Calculations on C10H4Br2N4S4 (space group P2_1/c) with DFT-LDA (remark: doubtful: it includes the strain energy of another functional's geometry) yield a formation energy of 0.1 eV/atom.
Calculations on TaMn4Au (space group F-43m) with r2SCAN meta-GGA (remark: doubtful) yield a formation energy of 0.1 eV/atom.